{"compound": "gas-phase DEA channel NFCl₂ + e⁻ → NFCl⁻ (as loosely bound fragments) + Cl", "method": "CCSD(T)//ωB97X-D3(BJ)", "remark": "not checked against measurements; a ground state's spin is unsure", "thermochemical threshold energy at 0 K [eV]": -0.19}
{"compound": "the reaction SiF3CH3* → CH3* + SiF3* on Ru(0001)", "method": "rev-vdW-DF2", "remark": "not checked against measurements", "reaction energy (each species adsorbed separately) [eV]": -0.82}
{"compound": "amorphous In-Ga-Zn oxide (In:Ga:Zn = 1:4:1)", "system": "O atom (bonded to 1 In and 2 Ga; 3.84 Å from the defect) at an O vacancy holding one H (charge +1; as H on metal; the missing O was bonded to 3 Ga; nearest metals Ga at 1.8 Å, Ga at 2.0 Å, Ga at 2.1 Å, Ga at 2.8 Å and Ga at 3.4 Å)", "method": "HSE06 on r²SCAN geometries", "remark": "such values missed their lab check; a learned potential made the glass", "quadrupole coupling C_Q of ¹⁷O [MHz]": 4.24}
{"compound": "added Al atom in borophosphosilicate glass, 3 B + 2 P per 14 Si", "system": "EF = Eg/2 above the VBM", "method": "DD-PBE0 on r²SCAN geometries", "remark": "not checked against measurements; the glass is a bond-switching model", "most stable charge state [e]": 1}
{"compound": "polar orthorhombic (Pca21) Hf0.5Zr0.5O2 with Ca on 3.12% of the cation sites and compensating vacancies on 1.56% of the O sites", "system": "stress-free, one quasi-random Zr16Hf15CaO63 cell", "method": "r²SCAN+rVV10", "volume per cation site [Å³]": 33.68, "mean polar displacement of the anions from their fluorite sites [Å]": 0.275}
{"compound": "rock salt GaN with Y on 33.3% of the cation sites", "system": "stress-free, one quasi-random Ga32Y16N48 cell", "method": "DFT-PBEsol", "remark": "not checked against measurements", "lattice constant a [Å]": 4.546}
{"compound": "the gas-phase reaction HF + Si(CH3)(OSiH3)3 → CH4 + SiF(OSiH3)3", "system": "second reactant: a molecular model of a methyl; surface modeled: a low-k organosilicate", "method": "ωB97X-D3(BJ)", "reaction entropy at 298 K and 1 bar [J/(mol K)]": 2.1, "zero-point contribution to the reaction enthalpy [kJ/mol]": 3.6}
{"compound": "process GeFCl₃(g) + e⁻ → GeCl₃(g) + F⁺(g) + 2e⁻", "method": "CCSD(T)//ωB97X-D3(BJ)", "remark": "not checked against measurements", "thermochemical threshold energy at 0 K [eV]": 22.54}
{"compound": "polar orthorhombic (Pca21) Hf0.25Zr0.75O2 with Sr on 3.12% of the cation sites and compensating vacancies on 1.56% of the O sites", "system": "stress-free, one quasi-random Zr24Hf7SrO63 cell, single domain, axis 1 the long one and 3 along the polarization as counted from fluorite", "method": "DFT-HSE06", "remark": "not checked against measurements", "elastic constant C11 [GPa]": 341, "elastic constant C22 [GPa]": 383, "elastic constant C33 [GPa]": 382, "elastic constant C23 [GPa]": 125, "elastic constant C13 [GPa]": 100, "elastic constant C12 [GPa]": 131}
{"compound": "low-density a-InGaZnO₄ (ρ = 4.75 g/cm³)", "system": "In atom (bonded to 5 O; 3.77 Å from the defect) at an O vacancy holding one H (charge +1; as H on metal; the missing O was bonded to 1 In and 3 Zn; nearest metals Zn at 1.9 Å, In at 1.9 Å, Zn at 2.0 Å, Zn at 3.1 Å and Zn at 3.2 Å)", "method": "DFT-r2SCAN", "remark": "such values missed their lab check, which had only other elements; a learned potential made the glass", "quadrupole coupling C_Q of ¹¹⁵In [MHz]": -92, "field-gradient asymmetry η": 0.54}
{"compound": "β-Si3N4(0001) with 6.0 OH and 6.0 NH per nm², carrying the product of O-H* + MoO2(acac)2 → O-MoO2(acac)* + Hacac", "system": "H2 adsorbed, cell footprint 1.50 nm²", "method": "transition-state theory on rev-vdW-DF2//r²SCAN+rVV10", "remark": "not checked against measurements; the slab has a lower form", "log10 of the rate constant of molecular desorption in s⁻¹ (150 °C)": 12.7, "log10 of the rate constant of molecular desorption in s⁻¹ (250 °C)": 12.6, "log10 of the rate constant of molecular desorption in s⁻¹ (350 °C)": 12.5, "log10 of the rate constant of molecular desorption in s⁻¹ (450 °C)": 12.4}
{"compound": "clean TiN(100) surface", "system": "MoCl5 adsorbed on a full inhibitor layer of 3-hexyne (bound by hexyne → C6H9* + ½ H2; 2.8 per nm²), less one molecule per cell,, cell footprint 1.78 nm²", "method": "transition-state theory on rev-vdW-DF2//r²SCAN+rVV10", "remark": "not checked against measurements; its electronic state is in doubt; with estimated vibrations", "Arrhenius activation energy of molecular desorption (400 °C) [eV]": 4.44, "log10 of the rate constant of molecular desorption in s⁻¹ (250 °C)": -23.5, "log10 of the rate constant of molecular desorption in s⁻¹ (400 °C)": -13.9, "log10 of the rate constant of molecular desorption in s⁻¹ (550 °C)": -7.9}
{"compound": "Cu self-diffusion along the Σ13 (320)[001] symmetric tilt grain boundary in fcc Cu", "method": "RPBE", "remark": "the same calculation in r2SCAN missed its lab check", "migration barrier of the Cu vacancy (along [001]) [eV]": 0.39, "migration barrier of the Cu self-interstitial (along [001]) [eV]": 0.44}
{"compound": "clean Si0.25Ge0.75(001)-2×1", "system": "band of the bend of SiH bonded to two Cl and Si (the higher in wavenumber of 2 such; one mode per cell) at the reacting site after the step SiH2Cl2(g) → SiHCl2* + H* (at the two atoms of one dimer (bare Si and bare Si)), cell covering 2.5 square nanometres", "method": "rev-vdW-DF2", "remark": "the product may have lower forms", "harmonic wavenumber [cm-1]": 744}
{"compound": "otherwise H-terminated 4H-SiC(0001̄) with bilayer steps", "system": "reaction CH3* + H* → CH2* + H2(g) (elimination from an adsorbed fragment; the group's H leaves with the other site's H, and its C atom bonds to that site) at an atom of a step's edge and the lower terrace's nearest (Si-CH3 and C-H), cell cross-section 2.62 nm² parallel to the surface", "method": "ωB97M-V//r²SCAN+rVV10", "remark": "not checked against measurements", "reaction energy (to the separated products) [eV]": 2.67, "reaction energy (to the adsorbed products, before desorption) [eV]": 2.61, "desorption energy of the gaseous product [eV]": 0.06}
{"compound": "amorphous In-Zn oxide (In:Zn = 1:1)", "system": "In atom (bonded to 5 O; 3.75 Å from the defect) at interstitial H (charge +1; as a hydroxyl; nearest metals Zn at 2.3 Å, Zn at 2.5 Å, In at 2.7 Å, Zn at 2.7 Å and In at 2.9 Å)", "method": "DFT-r2SCAN", "remark": "such values missed their lab check, which had only other elements; a learned potential made the glass; includes a lasting rearrangement of the glass", "quadrupole coupling C_Q of ¹¹⁵In [MHz]": 250, "field-gradient asymmetry η": 0.77}
{"compound": "the aqueous cleavage of the Si-Sn bond of SiF3-SnH3 (a cluster model of SiGeSn) by water", "system": "3 further explicit waters, in pure water, associative path", "method": "B3LYP-D4/C-PCM", "remark": "this method missed its lab check", "Gibbs energy rise at 25 °C (between the two points that set ωB97M-V's barrier) [kJ/mol]": 57.5}
{"compound": "the gas-phase reaction MoOF4 + SiF(OSiH3)3 → Mo(OSi(OSiH3)3)F5", "system": "second reactant: a molecular model of a fluoride; surface modeled: silica", "method": "PW6B95-D3(BJ)//ωB97X-D3(BJ) (ωB97X-V for some structures)", "remark": "not checked against measurements", "activation enthalpy at 298 K (from separated reactants, singlet path) [kJ/mol]": 111.3}
{"compound": "AuLi₃", "space_group": "Fm3̄m", "system": "r2SCAN lattice parameters and atomic positions", "method": "LAK", "remark": "the lattice has imaginary phonons at 295 K in one or more functionals", "ballistic conductance per area (across the (001) plane) [×10¹⁵ S/m²]": 0.630, "ballistic conductance per area (across the (110) plane) [×10¹⁵ S/m²]": 0.571, "ballistic conductance per area (across the (111) plane) [×10¹⁵ S/m²]": 0.609}
{"compound": "Ni", "space_group": "Fm-3m", "system": "Mg on Ni's site at the 1/2⟨110⟩ edge dislocation, Burgers vector 1/2⟨110⟩, line along ⟨112⟩, glide plane (111), one defect per 8.7 Å of line", "method": "r²SCAN on RPBE geometries", "remark": "this method missed its lab check", "binding energy to the dislocation (positive if they attract) [eV]": 0.53}
{"compound": "aqueous cleavage of the Ti-N bond of Ti(OOH)(OH)2-NHTi(OH)3 (a cluster model of titanium nitride in peroxide) by HF2⁻", "system": "1 M etchant, 3 more waters treated explicitly, bond from the metal to the incoming group forms first", "method": "LC-ωPBE-D3(BJ)/SMD//B3LYP-D4", "remark": "this method missed its lab check; the change with temperature is unreliable; the metal has fewer neighbors than in many solids, so may react far more easily than its film; the metal may hold too few waters; ωB97M-V's barriers on metals are below measured ones; forms with a further bridge, which can be much lower, were left out", "log10 of the Eyring rate per bond in s⁻¹ (80 °C, 1 mol/L of etchant)": 6.7}
{"compound": "monoclinic zirconium oxide", "system": "N–H complex (N_O–Hᵢ), charge 0, at a 3-fold site of O, C1 symmetry, local vibrational mode: the highest of 2, mainly a stretch of N-H", "method": "DFT-r2SCAN", "harmonic wavenumber [cm-1]": 3383, "harmonic wavenumber (D in place of the defect's H) [cm-1]": 2465, "harmonic wavenumber (¹⁵N in place of ¹⁴N at the defect's N) [cm-1]": 3376}
{"compound": "W-site Ti in free-standing 2H-WSe₂ single layer", "method": "rev-vdW-DF2", "remark": "not checked against measurements", "formation energy when neutral (from hcp Ti and bcc W) [eV]": -0.66}
{"compound": "α-cristobalite SiO2(101) with 4.9 single silanols per nm²", "system": "band of the bend of OH bonded to Si (mixed with the motion of the slab's own bonds; Si-O stretch of OH bonded to Si; 2 modes per cell) at the reacting site before the step O-H* + InMe3 → O-InMe2* + CH4, 1.6 nm² cell", "method": "DFT-PBEsol", "remark": "not checked against measurements", "infrared intensity (per cell, field normal to the surface) [km/mol]": 11}